Calculated properties

| formula | space group | case | theory | remark | result |
|---|---|---|---|---|---|
| Al(C₂H₅)₃* → Al(C₂H₅)₂* + C₂H₅* over IrAl(110) terminated by Al and Ir, CH₂CHCH₂ precoverage 2.9 nm⁻² | - | lateral cell area: 1.02 nm² | r2SCAN+rVV10//rev-vdW-DF2 | the same calculation in rev-vdW-DF2 missed its lab check on clean surfaces' barriers; the barrier may be too high, as the path starts above the reactants' lowest state; the layer rearranges into a higher form than its reference, and a lower one may exist; no saddle was found on the path | apparent activation energy along the proposed path, relative to the reactant in the gas phase -0.41 eV |
| wurtzite beryllium oxide | - | Li-for-Be substitution next to a Li-for-Be substitution, lowest-energy configuration for each charge state | HSE06 | not checked against measurements | ΔE_form at ε_vol = -1.5% (hydrostatic), q = +1, E_F at VBM 256 meV; ΔE_form at ε_vol = +1.5% (hydrostatic), q = +1, E_F at VBM -262 meV; ΔE_form (-2% biaxial strain, (001) plane, q = +1, E_F at VBM) 389 meV; ΔE_form (+2% biaxial strain, (001) plane, q = +1, E_F at VBM) -405 meV; strain-induced shift in formation energy for the lowest-energy defect orientation, uniaxial stress along [100], -1% strain, q = +1, E_F = E_VBM -30 meV; strain-induced shift in formation energy for the lowest-energy defect orientation, uniaxial stress along [100], +1% strain, q = +1, E_F = E_VBM -132 meV |
| hexagonal 2H-MoTe₂ (P63/mmc) with Mo sites 4.17% occupied by Hf (5.4×10²⁰ dopants/cm³) | - | bulk van der Waals crystal, ordered neutral dopants, lattice fixed at undoped-host r2SCAN+rVV10 values, mm2 (C2v) site, without spin-orbit coupling | LAK on r2SCAN+rVV10 geometries | not checked against measurements; another form is close in energy, and other methods may prefer it | shift due to doping of the lowest-energy minority-spin level arising from the splitting of the valence band maximum (VBM) -0.307 eV; minority-spin spectral weight of the lowest level of the split valence band edge 16 %; minority-spin VB edge shift (doped − undoped), second-lowest split level -0.147 eV; 2nd-lowest E_v sublevel spectral weight (minority spin) 9 %; shift on doping of the third-lowest level into which the valence band edge splits, minority spin 0.033 eV; share of the valence band edge spectral weight carried by its third-lowest sublevel, minority spin 34 % |
| gaseous AsH2(NiPr2) | - | name: (diisopropylamino)arsine | ωB97M-V without VV10//ωB97X-D3(BJ) | not checked against measurements | electronic contribution to the mean static polarizability 17.1 Å3 |
| O-deficient site (V_O) with 2 H added, close to the a-SiO₂/a-InGaZnO₄ interface | - | 0.7 Å into the a-InGaZnO₄ from interface 2 | r2SCAN | one site in one model; the passivant doesn't stay bonded at the defect; this method missed its lab check | O-H stretch harmonic vibrational frequency in the +4 charge state 3052 cm-1; fundamental O-H stretch frequency (anharmonic), charge state +4 2644 cm-1; harmonic O-D stretch wavenumber at charge state +4 2222 cm-1; anharmonic O-D LVM wavenumber, q = +4 2012 cm-1 |
| bare GaN(10-10) | - | ordered monolayer of the phosphonic acid C10H6F17O3P (R-PO(OH)2 → RPO3H* + H*, R = 1H,1H,2H,2H-perfluorodecyl, H* on a surface anion), 2.43 molecules per nm², 2 per cell | rev-vdW-DF2 | not checked against measurements; protons moved, so the layer isn't quite the equation's product | average reaction energy per adsorbate (uncoated surface and gas as reference, negative = favourable) -5.69 eV; area-normalised energy of reaction between the uncoated substrate and the vapour (negative when exothermic) -13.9 eV/nm² |
| bimolecular oxidative-addition reaction between W(CO)₅(g) and HF(g) producing WHF(CO)₅(g) | - | - | transition-state theory with Eckart tunneling on PW6B95-D3(BJ)//ωB97X-D3(BJ) | the same calculation in ωB97M-V missed its lab check on rates; may be far slower at low pressure | base-10 logarithm of the limiting high-pressure rate constant k_∞ in cm³ molecule⁻¹ s⁻¹ at 100 °C -21.2; base-10 logarithm of the limiting high-pressure rate constant k_∞ in cm³ molecule⁻¹ s⁻¹ at 200 °C -19.4; base-10 logarithm of the limiting high-pressure rate constant k_∞ in cm³ molecule⁻¹ s⁻¹ at 300 °C -18.2; base-10 logarithm of the limiting high-pressure rate constant k_∞ in cm³ molecule⁻¹ s⁻¹ at 400 °C -17.3 |
| a-In–Ga–Zn–O with cation ratio In:Ga:Zn = 1:4:1 | - | O atom (bonded to 2 Ga and 1 Zn; 3.40 Å from the defect) at an O vacancy (charge 0; the missing O was bonded to 1 Ga and 2 Zn; nearest metals Zn at 1.5 Å, Ga at 1.7 Å, Zn at 1.9 Å, Ga at 3.2 Å and In at 3.6 Å) | HSE06 on r2SCAN geometries | such values missed their lab check; a learned potential made the glass; includes a lasting rearrangement of the glass | ¹⁷O QCC (C_Q) 6.06 MHz |
| Si–Si oxidation reaction between the HO₂⁻ anion and the Si(OH)₃–SiH₂F molecular cluster model of silicon in water | - | 3 more waters included explicitly, 1 mol dm⁻³ etchant, oxidation proceeds stepwise | PBE0-D3(BJ)/SMD//B3LYP-D4 | this method missed its lab check | ΔG_RC relative to isolated reactants (T = 25 °C) -18.3 kJ mol⁻¹; Gibbs energy of activation for TS1 measured from the separated reactants (Si-O formation and H transfer, 25 °C) -11.3 kJ mol⁻¹; G(intermediate) − G(separated reactants) with the bond still intact at 25 °C -41.5 kJ mol⁻¹; ΔG‡ of TS2 measured from the separated reactants at 25 °C (Si–O formation with Si–Si and O–O scission and 3 H transfers) -14.3 kJ mol⁻¹; G_rel of the product complex (25 °C, reference: infinitely separated reactants) -587.6 kJ mol⁻¹ |
| m-zirconium dioxide | - | Ca-for-Zr substitution next to a F-for-O substitution, charge 0, spin 1/2, on the O site with 3 Zr at a mean 2.09 Å, about C1 symmetry, nucleus: Zr with 7 O at 2.05 to 2.30 Å, 4.03 Å from the atom with the most spin | HSE06 | this charge is never the stable one; the isotropic part lacks core polarization | Zr-91 spin-dipolar hyperfine constant A_dip (A∥ = A_iso + 2A_dip) -3.84 MHz |
| zinc-blende GaP | F-43m | O on P's site next to interstitial H, charge +2, Cs symmetry, local vibrational mode: the highest of 4, mainly a stretch of O-H | r2SCAN | - | kinetic energy distribution (KED) fraction for the H atom in the defect 0.94; kinetic energy distribution (KED) fraction for the O atom in the defect 0.06; angular deviation from ⟨110⟩ of the motion of the hydrogen atom in the defect 11 deg |
| hydroxyl-covered (0001) face of alpha-Al₂O₃ with 15.3 bridged OH groups/nm² | - | band of the bend of OH bonded to two Al (the 2nd highest in wavenumber of 3 such; one mode per cell) at the reacting site after the step O-H* + SiPh(OMe)3 → O-SiPh(OMe)2* + MeOH, A_cell = 1.4 nm² | r2SCAN+rVV10 | not checked against measurements; the product may have lower forms | infrared intensity I_⊥ (per cell, field perpendicular to the surface plane) 27 km/mol |
| exchange reaction WHCl₅(g) + SiH₄(g) → WH₂Cl₄(g) + SiH₃Cl(g) | - | - | PW6B95-D3(BJ) on a saddle from the learned potential OrbMol-v2 | not checked against measurements; DFT didn't confirm this saddle | singlet transition-state energy without ZPE relative to the free reactants 9.7 kJ mol⁻¹ |
| gas-phase ligand-exchange TS for WH₃Cl₂ + SiH₄ → WH₄Cl + SiH₃Cl | - | on the doublet surface | ωB97X-D3(BJ) | - | length of the forming Si–Cl bond 2.15 Å; Mayer bond index for the forming Si-Cl bond 0.85 |
| SiCl₂F₂* → SiClF₂* + Cl* on the Ni/Si-terminated NiSi(010) surface (lattice parameters b < a < c) | - | - | rev-vdW-DF2 | this method missed its lab check | activation energy from the adsorbed reactant 0.42 eV; transition-state energy referenced to the vapour-phase reactant 0.10 eV |
| a-Zr₂Al₂O₇ | - | reaction Al-O + H2 → Al-H + H-O of one molecule with one Al-O bond, at one typical 1.73 Å bond of the attacked AlO4 unit, leaving O shared by 2 Al and 1 Zr, its other bonds at 117° and 130° to this one | PBE0-D3(BJ) on r2SCAN+rVV10 geometries | not checked against measurements; a learned potential made the glass; other bonds change too; the search is unsure in glasses with a metal | energy of the pre-reaction complex relative to the gas-phase molecule and the bare glass 1.17 eV |
| pristine Co(0001) | - | surface Co atom (bonded to 9 Co, and to Cl and Ti of the adsorbate; 0.2 Å above the adsorbate-free surface's top heavy atom) beside the adsorbed product of the step TiCl4 → TiCl3* + Cl*, 1.19 nm⁻² coverage | r2SCAN ΔSCF on r2SCAN+rVV10 geometries | its lab check passed, but had no case like this; its calibration, in a metal, may not carry over; the product may have lower forms; about the mean of a spin-split line | E_B(Co 2p3/2) (E_F = 0, calibrated to one experimental line) 778.30 eV |
| orthorhombic-phase (100) Hf₀.₅Zr₀.₅O₂ on top of a-SiO₂ | - | Zr atom (bonded to 6 O at 1.96 to 2.43 Å; 2.6 Å from the defect's centre; 1.5 Å into the orthorhombic Hf0.5Zr0.5O2 from the interface) at an O vacancy with added 2 H (charge +4; 0.4 Å into the amorphous SiO2 from the interface) in a stack | HSE06 | one small model of the interface; the alloy is an ordered stand-in; the passivant doesn't stay bonded at the defect | IAO partial charge on Zr in the ground state 1.66 e |
| HF* + O* → OH* + F* on Rh(100) | - | - | optB88-vdW//rev-vdW-DF2 | the same calculation in rev-vdW-DF2 missed its lab check; a lower minimum lies just before the saddle; the saddle is mainly another motion than the bond's breaking; the top lies below the separated reactants or products | E_a relative to separately adsorbed reactants -0.06 eV |
| (1̄11)-oriented HfF₄ surface | - | reaction Hf* + 4 F* + 3 Ga(NMe2)3(g) → Hf vacancy + HfF(NMe2)3(g) + 3 GaF(NMe2)2(g) at a top Hf atom (originally bonded to 6 F), A = 1.78 nm² per surface cell | RPBE//r2SCAN+rVV10 | r2SCAN+rVV10 missed its lab check on which materials etch | overall reaction energy per removed atom 2.19 eV |
| gas-phase abstraction Ru(acac)3 + H → Ru(CH3C(O)CHC(CH2)O)(acac)2 + H2 | - | acac: acetylacetonate | transition-state theory with Eckart tunneling on PW6B95-D3(BJ)//ωB97X-D3(BJ) | not checked against measurements | base-10 logarithm of the limiting high-pressure rate constant k_∞ in cm³ molecule⁻¹ s⁻¹ at 100 °C -13.2; base-10 logarithm of the limiting high-pressure rate constant k_∞ in cm³ molecule⁻¹ s⁻¹ at 200 °C -12.8; base-10 logarithm of the limiting high-pressure rate constant k_∞ in cm³ molecule⁻¹ s⁻¹ at 300 °C -12.4; base-10 logarithm of the limiting high-pressure rate constant k_∞ in cm³ molecule⁻¹ s⁻¹ at 400 °C -12.1 |
| amorphous InZnO_x (In/Zn = 1/2) | - | H atom (of a hydroxyl; nearest O at 1.060 and 1.42 Å; its O has Zn at 1.89 Å (which has 4 O), Zn at 1.94 Å (4 O), Zn at 2.05 Å (4 O)) at interstitial H (charge +1; as a hydroxyl; nearest metals Zn at 2.4 Å, Zn at 2.4 Å, Zn at 2.5 Å, Zn at 2.6 Å and In at 2.6 Å) | LAK on r2SCAN geometries | such values missed their lab check, which had only other elements; a learned potential made the glass | electric quadrupole coupling constant C_Q of the ²H nucleus 0.085 MHz; quadrupole asymmetry parameter η 0.10 |
| dissociation of adsorbed HCN into CH* and N* on Al-terminated ZrAl₃(110) (D0₂₃ structure) | - | - | harmonic transition-state theory on rev-vdW-DF2 | this method missed its lab check on barriers | base-10 logarithm of the forward reaction rate constant in s⁻¹ at 200 °C 7.2; base-10 logarithm of the forward reaction rate constant in s⁻¹ at 300 °C 8.2; base-10 logarithm of the forward reaction rate constant in s⁻¹ at 400 °C 9.0; log10 of the backward rate constant in site⁻¹ s⁻¹ at 300 °C and unit coverages -0.1; log10 of the reaction probability per incident gas molecule at 300 °C 0.0 |
| step in which adsorbed Pt(CH₂CHCH₂)₂ and adsorbed O react to give adsorbed Pt(CH₂CHCH₂) and adsorbed CH₂CH(CH₂)O on Pt(111) | - | - | r2SCAN+rVV10//rev-vdW-DF2 | the same calculation in rev-vdW-DF2 missed its lab check; a much lower path may exist; only an estimate, as no saddle converged | E_a relative to separately adsorbed reactants 2.61 eV |